Relaxed structures from a DFT study of these cases:
- atomic S on the Mo(100) surface; 1.3 S atoms/nm²
- subsurface interstitial S under the Mo(100) surface; 1.3 S atoms/nm²

They can include metastable forms, forms that only their symmetry keeps from distorting, and reference structures, such as a clean host or a free molecule. Many lattices were held, and may come from another functional. Learned potentials proposed many of the starting structures, and made any amorphous part.

A slab (56 Mo and 1 S atoms), relaxed in rev-vdW-DF2 with the first 16 atoms held:
57
Lattice="8.9059 0 0 0 8.9059 0 0 0 22.9" pbc="T T F"
Mo 2.227 0 5.5
Mo 6.679 0 5.5
Mo 0 2.227 5.5
Mo 4.453 2.227 5.5
Mo 2.227 4.453 5.5
Mo 6.679 4.453 5.5
Mo 0 6.679 5.5
Mo 4.453 6.679 5.5
Mo 0 0 7.074
Mo 4.453 0 7.074
Mo 2.227 2.227 7.074
Mo 6.679 2.227 7.074
Mo 0 4.453 7.074
Mo 4.453 4.453 7.074
Mo 2.227 6.679 7.074
Mo 6.679 6.679 7.074
Mo 2.226 0.001 8.619
Mo 6.679 -0.001 8.619
Mo 0.001 2.226 8.619
Mo 4.452 2.227 8.619
Mo 2.227 4.452 8.619
Mo 6.679 4.453 8.619
Mo 0 6.679 8.618
Mo 4.453 6.679 8.619
Mo 2.227 2.227 10.214
Mo 6.68 2.227 10.216
Mo 4.454 4.454 10.215
Mo 8.905 4.454 10.215
Mo 2.227 6.679 10.217
Mo 6.679 6.679 10.232
Mo 4.454 8.905 10.215
Mo 8.905 8.905 10.215
Mo 4.472 2.227 11.767
Mo 8.888 2.227 11.767
Mo 2.227 4.472 11.768
Mo 6.68 4.466 11.762
Mo 4.466 6.68 11.762
Mo 8.894 6.68 11.761
Mo 2.227 8.888 11.767
Mo 6.68 8.894 11.761
Mo 2.227 2.226 13.287
Mo 6.68 2.226 13.367
Mo 4.467 4.467 13.384
Mo 8.893 4.467 13.384
Mo 2.225 6.68 13.367
Mo 6.681 6.68 13.437
Mo 4.467 8.892 13.383
Mo 8.893 8.892 13.384
Mo 2.232 0.108 14.815
Mo 6.682 0.093 14.766
Mo 0.109 2.232 14.815
Mo 4.346 2.231 14.816
Mo 2.233 4.345 14.816
Mo 6.683 4.353 14.768
Mo 0.093 6.683 14.766
Mo 4.353 6.682 14.768
S 2.228 2.226 16.138

A slab (56 Mo and 1 S atoms), relaxed in rev-vdW-DF2 with the first 16 atoms held:
57
Lattice="8.9059 0 0 0 8.9059 0 0 0 22.9" pbc="T T F"
Mo 2.227 0 5.5
Mo 6.679 0 5.5
Mo 0 2.227 5.5
Mo 4.453 2.227 5.5
Mo 2.227 4.453 5.5
Mo 6.679 4.453 5.5
Mo 0 6.679 5.5
Mo 4.453 6.679 5.5
Mo 0 0 7.074
Mo 4.453 0 7.074
Mo 2.227 2.227 7.074
Mo 6.679 2.227 7.074
Mo 0 4.453 7.074
Mo 4.453 4.453 7.074
Mo 2.227 6.679 7.074
Mo 6.679 6.679 7.074
Mo 2.228 0.005 8.614
Mo 6.679 0 8.617
Mo 0.005 2.228 8.612
Mo 4.452 2.228 8.636
Mo 2.228 4.451 8.636
Mo 6.675 4.452 8.612
Mo 0 6.679 8.617
Mo 4.452 6.675 8.614
Mo 0.008 0.008 10.19
Mo 4.45 0.004 10.208
Mo 6.676 2.229 10.211
Mo 0.004 4.45 10.211
Mo 2.23 6.676 10.208
Mo 6.671 6.671 10.19
Mo 2.237 2.238 10.261
Mo 4.442 4.442 10.261
Mo 2.221 0.029 11.724
Mo 0.027 2.222 11.719
Mo 6.652 4.457 11.719
Mo 4.459 6.65 11.724
Mo 4.455 2.229 11.836
Mo 2.224 4.45 11.836
Mo 8.887 6.695 11.765
Mo 6.698 8.89 11.765
Mo 0.043 0.043 13.335
Mo 6.731 2.235 13.327
Mo 8.854 4.444 13.327
Mo 6.636 6.636 13.335
Mo 2.234 6.723 13.311
Mo 4.445 8.862 13.311
Mo 2.226 2.227 13.529
Mo 4.453 4.453 13.529
Mo 8.835 2.206 14.767
Mo 6.751 4.472 14.766
Mo 4.484 6.821 14.781
Mo 2.194 8.764 14.781
Mo 8.759 6.844 14.884
Mo 6.827 8.743 14.884
Mo 4.939 1.731 14.975
Mo 1.74 4.95 14.976
S 3.339 3.34 15.548

A slab (56 Mo and 1 S atoms), relaxed in rev-vdW-DF2 with the first 16 atoms held:
57
Lattice="8.9059 0 0 0 8.9059 0 0 0 22.9" pbc="T T F"
Mo 2.227 0 5.5
Mo 6.679 0 5.5
Mo 0 2.227 5.5
Mo 4.453 2.227 5.5
Mo 2.227 4.453 5.5
Mo 6.679 4.453 5.5
Mo 0 6.679 5.5
Mo 4.453 6.679 5.5
Mo 0 0 7.074
Mo 4.453 0 7.074
Mo 2.227 2.227 7.074
Mo 6.679 2.227 7.074
Mo 0 4.453 7.074
Mo 4.453 4.453 7.074
Mo 2.227 6.679 7.074
Mo 6.679 6.679 7.074
Mo 2.3 0.01 8.599
Mo 6.658 0.022 8.6
Mo 0.011 2.302 8.601
Mo 6.669 4.378 8.6
Mo 0.022 6.657 8.599
Mo 4.379 6.67 8.599
Mo 4.468 2.211 8.653
Mo 2.211 4.469 8.653
Mo 0.387 0.393 10.269
Mo 6.686 2.236 10.277
Mo 2.296 2.301 10.271
Mo 4.384 4.379 10.271
Mo 8.899 4.443 10.277
Mo 6.292 6.287 10.269
Mo 2.23 6.684 10.276
S 7.793 7.792 10.309
Mo 4.45 8.901 10.276
Mo 2.312 0.004 11.924
Mo 4.464 2.208 11.874
Mo 0.002 2.304 11.946
Mo 6.678 4.375 11.945
Mo 2.214 4.471 11.873
Mo 4.368 6.676 11.924
Mo 6.666 0.04 11.965
Mo 0.014 6.64 11.965
Mo 0.062 0.032 13.493
Mo 4.466 0.004 13.533
Mo 2.235 2.24 13.481
Mo 6.632 2.23 13.53
Mo 0.047 4.45 13.53
Mo 4.444 4.438 13.48
Mo 6.617 6.647 13.492
Mo 2.215 6.675 13.533
Mo 2.377 0.01 14.926
Mo 4.248 2.224 14.937
Mo 2.431 4.457 14.937
Mo 6.913 4.467 14.95
Mo 4.305 6.667 14.925
Mo 8.656 6.693 14.926
Mo 6.93 8.89 14.926
Mo 8.671 2.215 14.95

A slab (56 Mo and 1 S atoms), relaxed in rev-vdW-DF2 with the first 16 atoms held:
57
Lattice="8.9059 0 0 0 8.9059 0 0 0 22.9" pbc="T T F"
Mo 2.227 0 5.5
Mo 6.679 0 5.5
Mo 0 2.227 5.5
Mo 4.453 2.227 5.5
Mo 2.227 4.453 5.5
Mo 6.679 4.453 5.5
Mo 0 6.679 5.5
Mo 4.453 6.679 5.5
Mo 0 0 7.074
Mo 4.453 0 7.074
Mo 2.227 2.227 7.074
Mo 6.679 2.227 7.074
Mo 0 4.453 7.074
Mo 4.453 4.453 7.074
Mo 2.227 6.679 7.074
Mo 6.679 6.679 7.074
Mo 6.691 0.075 8.597
Mo 4.442 2.151 8.597
Mo 2.156 4.442 8.599
Mo 6.702 4.43 8.603
Mo 0.07 6.69 8.599
Mo 4.43 6.702 8.603
Mo 8.89 2.243 8.655
Mo 2.242 8.889 8.655
Mo 4.457 0.009 10.274
Mo 0.07 0.068 10.27
Mo 2.156 2.159 10.27
Mo 6.675 2.217 10.274
Mo 4.07 4.054 10.269
Mo 0.012 4.46 10.275
S 5.566 5.566 10.307
Mo 2.215 6.672 10.275
Mo 7.062 7.078 10.269
Mo 6.696 0.089 11.94
Mo 4.436 2.138 11.94
Mo 8.886 2.247 11.876
Mo 2.155 4.443 11.941
Mo 6.722 4.423 11.947
Mo 0.071 6.69 11.941
Mo 4.411 6.71 11.947
Mo 2.247 8.886 11.876
Mo 0.036 0.02 13.482
Mo 4.478 0.001 13.526
Mo 2.19 2.207 13.482
Mo 6.654 2.226 13.526
Mo 0.029 4.449 13.527
Mo 4.446 4.428 13.485
Mo 2.198 6.684 13.527
Mo 6.687 6.705 13.484
Mo 8.698 2.241 14.933
Mo 4.205 2.257 14.949
Mo 6.87 4.449 14.919
Mo 4.263 6.684 14.919
Mo 2.434 8.892 14.934
Mo 6.927 8.875 14.949
Mo 2.467 4.451 14.952
Mo 8.666 6.681 14.952

A slab (56 Mo and 1 S atoms), relaxed in rev-vdW-DF2 with the first 16 atoms held:
57
Lattice="8.9059 0 0 0 8.9059 0 0 0 22.9" pbc="T T F"
Mo 2.227 0 5.5
Mo 6.679 0 5.5
Mo 0 2.227 5.5
Mo 4.453 2.227 5.5
Mo 2.227 4.453 5.5
Mo 6.679 4.453 5.5
Mo 0 6.679 5.5
Mo 4.453 6.679 5.5
Mo 0 0 7.074
Mo 4.453 0 7.074
Mo 2.227 2.227 7.074
Mo 6.679 2.227 7.074
Mo 0 4.453 7.074
Mo 4.453 4.453 7.074
Mo 2.227 6.679 7.074
Mo 6.679 6.679 7.074
Mo 2.216 0.01 8.638
Mo 6.678 0.014 8.624
Mo 0.01 2.217 8.638
Mo 4.455 2.212 8.625
Mo 6.711 4.426 8.622
Mo 2.214 4.452 8.624
Mo 0.013 6.68 8.624
Mo 4.421 6.706 8.622
Mo 4.395 4.391 10.139
Mo 6.738 6.743 10.138
Mo 4.439 0.053 10.216
Mo 2.233 2.231 10.236
Mo 6.693 2.172 10.215
Mo 0.059 4.44 10.205
Mo 2.167 6.692 10.205
Mo 8.9 8.902 10.236
S 5.566 5.568 11.67
Mo 6.665 0.011 11.842
Mo 2.155 0.074 11.847
Mo 0.072 2.153 11.846
Mo 4.466 2.217 11.844
Mo 2.229 4.469 11.846
Mo 8.903 6.663 11.845
Mo 7.085 4.076 11.979
Mo 4.043 7.054 11.983
Mo 4.477 0.119 13.543
Mo 6.657 2.108 13.543
Mo 2.238 2.235 13.455
Mo 4.449 4.46 13.48
Mo 6.685 6.674 13.48
Mo 8.893 8.898 13.456
Mo 0.164 4.43 13.551
Mo 2.058 6.701 13.552
Mo 2.38 0.03 14.919
Mo 8.756 2.198 14.919
Mo 4.275 2.359 14.935
Mo 6.973 4.284 14.913
Mo 4.157 6.845 14.912
Mo 6.854 8.775 14.933
Mo 2.483 4.476 14.951
Mo 8.65 6.652 14.951

A slab (56 Mo and 1 S atoms), relaxed in rev-vdW-DF2 with the first 16 atoms held:
57
Lattice="8.9059 0 0 0 8.9059 0 0 0 22.9" pbc="T T F"
Mo 2.227 0 5.5
Mo 6.679 0 5.5
Mo 0 2.227 5.5
Mo 4.453 2.227 5.5
Mo 2.227 4.453 5.5
Mo 6.679 4.453 5.5
Mo 0 6.679 5.5
Mo 4.453 6.679 5.5
Mo 0 0 7.074
Mo 4.453 0 7.074
Mo 2.227 2.227 7.074
Mo 6.679 2.227 7.074
Mo 0 4.453 7.074
Mo 4.453 4.453 7.074
Mo 2.227 6.679 7.074
Mo 6.679 6.679 7.074
Mo 0 2.223 8.627
Mo 4.453 2.226 8.62
Mo 2.228 4.454 8.628
Mo 6.678 4.454 8.628
Mo 0 6.679 8.647
Mo 4.453 6.681 8.625
Mo 2.224 8.904 8.621
Mo 6.682 8.905 8.62
Mo 0 0 10.217
Mo 2.229 2.224 10.207
Mo 6.677 2.225 10.208
Mo 0 4.452 10.195
Mo 4.453 4.457 10.195
Mo 2.228 6.682 10.226
Mo 6.678 6.682 10.225
Mo 4.453 8.9 10.208
Mo -0.001 2.223 11.762
Mo 4.453 2.217 11.763
Mo 2.255 4.471 11.771
Mo 6.651 4.471 11.77
Mo 0 6.706 11.768
Mo 4.453 6.673 11.755
Mo 2.219 8.894 11.778
Mo 6.686 8.894 11.777
Mo 2.216 2.234 13.335
Mo 6.689 2.235 13.338
Mo 0.002 4.465 13.268
Mo 4.454 4.45 13.366
Mo 2.244 6.666 13.431
Mo 6.662 6.667 13.429
Mo 0 8.898 13.401
Mo 4.452 8.868 13.35
S 8.904 6.594 14.648
Mo 2.327 0.249 14.83
Mo 6.577 0.244 14.827
Mo 4.445 2.068 14.783
Mo 2.24 4.34 14.841
Mo 6.674 4.343 14.84
Mo 4.454 6.629 14.759
Mo 0.001 2.229 14.866
Mo 0.004 4.412 16.014

A slab (56 Mo and 1 S atoms), relaxed in rev-vdW-DF2 with the first 16 atoms held:
57
Lattice="8.9059 0 0 0 8.9059 0 0 0 22.9" pbc="T T F"
Mo 2.227 0 5.5
Mo 6.679 0 5.5
Mo 0 2.227 5.5
Mo 4.453 2.227 5.5
Mo 2.227 4.453 5.5
Mo 6.679 4.453 5.5
Mo 0 6.679 5.5
Mo 4.453 6.679 5.5
Mo 0 0 7.074
Mo 4.453 0 7.074
Mo 2.227 2.227 7.074
Mo 6.679 2.227 7.074
Mo 0 4.453 7.074
Mo 4.453 4.453 7.074
Mo 2.227 6.679 7.074
Mo 6.679 6.679 7.074
Mo 6.686 0 8.287
Mo 4.437 2.242 8.644
Mo 4.437 6.664 8.644
Mo 2.22 0 8.66
Mo 0.009 2.239 8.653
Mo 2.223 4.453 8.673
Mo 6.68 4.453 8.67
Mo 0.009 6.667 8.653
Mo 0.083 0 10.285
Mo 4.369 0 10.28
Mo 2.22 2.238 10.271
Mo 6.673 2.31 10.29
Mo 0.003 4.453 10.274
Mo 4.437 4.453 10.285
Mo 6.674 6.593 10.289
Mo 2.22 6.668 10.271
S 6.672 8.904 10.46
Mo 2.215 4.454 11.841
Mo 2.239 0.001 11.883
Mo 4.43 2.245 11.923
Mo 8.898 2.243 11.948
Mo 6.674 4.453 11.914
Mo 4.43 6.662 11.923
Mo 8.898 6.664 11.948
Mo 6.711 0.005 12.623
Mo 2.216 2.246 13.461
Mo 0.026 4.454 13.475
Mo 4.442 4.454 13.472
Mo 2.216 6.662 13.461
Mo 0.207 0.001 13.592
Mo 4.38 0.001 13.588
Mo 6.613 2.326 13.64
Mo 6.614 6.584 13.637
Mo 2.415 4.454 14.93
Mo 2.403 0.002 14.986
Mo 4.171 2.289 14.991
Mo 8.725 2.258 14.995
Mo 6.953 4.456 15.016
Mo 4.17 6.619 14.991
Mo 8.723 6.65 14.995
Mo 7.143 0.001 15.145

A slab (56 Mo and 1 S atoms), relaxed in rev-vdW-DF2 with the first 16 atoms held:
57
Lattice="8.9059 0 0 0 8.9059 0 0 0 22.9" pbc="T T F"
Mo 2.227 0 5.5
Mo 6.679 0 5.5
Mo 0 2.227 5.5
Mo 4.453 2.227 5.5
Mo 2.227 4.453 5.5
Mo 6.679 4.453 5.5
Mo 0 6.679 5.5
Mo 4.453 6.679 5.5
Mo 0 0 7.074
Mo 4.453 0 7.074
Mo 2.227 2.227 7.074
Mo 6.679 2.227 7.074
Mo 0 4.453 7.074
Mo 4.453 4.453 7.074
Mo 2.227 6.679 7.074
Mo 6.679 6.679 7.074
Mo 2.225 0 8.63
Mo 6.677 0 8.579
Mo 0.001 2.227 8.624
Mo 4.451 2.228 8.629
Mo 2.227 4.453 8.621
Mo 6.68 4.453 8.627
Mo 0.001 6.678 8.624
Mo 4.451 6.678 8.629
Mo 4.461 0 10.197
Mo 8.904 0 10.217
Mo 2.224 2.23 10.207
Mo 6.681 2.222 10.219
Mo 0.002 4.453 10.212
Mo 4.454 4.453 10.199
Mo 2.224 6.676 10.207
Mo 6.681 6.684 10.219
S 6.67 0 11.338
Mo 6.691 4.453 11.75
Mo 2.222 0 11.768
Mo 0.029 2.265 11.786
Mo 4.423 2.279 11.795
Mo 2.215 4.453 11.768
Mo 0.029 6.64 11.786
Mo 4.423 6.627 11.795
Mo 4.464 0 13.286
Mo 8.888 0 13.355
Mo 2.211 2.247 13.401
Mo 6.682 2.261 13.368
Mo 0.002 4.453 13.438
Mo 4.452 4.453 13.396
Mo 6.682 6.645 13.368
Mo 2.211 6.658 13.401
Mo 8.867 2.098 14.747
Mo 8.867 6.807 14.747
Mo 2.342 0 14.801
Mo 6.587 0 14.849
Mo 4.469 2.114 14.825
Mo 2.318 4.453 14.779
Mo 6.634 4.453 14.762
Mo 4.469 6.792 14.825
Mo 4.53 0 16.223

A slab (56 Mo and 1 S atoms), relaxed in rev-vdW-DF2 with the first 16 atoms held:
57
Lattice="8.9059 0 0 0 8.9059 0 0 0 22.9" pbc="T T F"
Mo 2.227 0 5.5
Mo 6.679 0 5.5
Mo 0 2.227 5.5
Mo 4.453 2.227 5.5
Mo 2.227 4.453 5.5
Mo 6.679 4.453 5.5
Mo 0 6.679 5.5
Mo 4.453 6.679 5.5
Mo 0 0 7.074
Mo 4.453 0 7.074
Mo 2.227 2.227 7.074
Mo 6.679 2.227 7.074
Mo 0 4.453 7.074
Mo 4.453 4.453 7.074
Mo 2.227 6.679 7.074
Mo 6.679 6.679 7.074
Mo 2.242 0 8.64
Mo 6.676 -0.001 8.551
Mo 0.011 2.239 8.622
Mo 4.442 2.229 8.639
Mo 2.228 4.453 8.642
Mo 6.669 4.454 8.63
Mo 0.011 6.666 8.623
Mo 4.442 6.676 8.64
Mo 0.06 0 10.191
Mo 4.442 0 10.214
Mo 2.222 2.218 10.237
Mo 6.667 2.245 10.199
Mo 0.004 4.452 10.191
Mo 4.425 4.452 10.216
Mo 2.222 6.687 10.237
Mo 6.666 6.664 10.204
S 6.811 0.005 11.105
Mo 0.024 2.288 11.787
Mo 4.367 2.314 11.847
Mo 2.196 4.451 11.81
Mo 6.649 4.453 11.752
Mo 0.024 6.614 11.788
Mo 4.366 6.585 11.846
Mo 2.271 8.904 11.852
Mo 5.336 8.899 12.921
Mo 8.595 8.903 13.231
Mo 6.735 2.319 13.333
Mo 6.736 6.58 13.341
Mo 0.011 4.452 13.392
Mo 2.148 2.169 13.512
Mo 4.368 4.451 13.451
Mo 2.15 6.732 13.511
Mo 3.374 8.905 14.513
Mo 6.491 4.445 14.831
Mo 2.124 4.45 14.814
Mo 4.725 2.175 14.857
Mo 8.829 2.378 14.868
Mo 8.833 6.523 14.87
Mo 4.717 6.718 14.856
Mo 6.526 0.002 15.056
Mo 0.851 0 15.333
